formula  symmetry  theory  atomic volume [Å³/atom]
tetragonal Hf2TiCN2  I4mm, No. 107  MACE-MPA-0 (machine-learned potential)  11.3
hexagonal AlV  P-6m2, No. 187  DFT (PBEsol)  14.2
monoclinic NbMo7  C2/m, No. 12  DFT-LDA  15.3
SnSi5C6  P3m1  DFT-LDA  11.1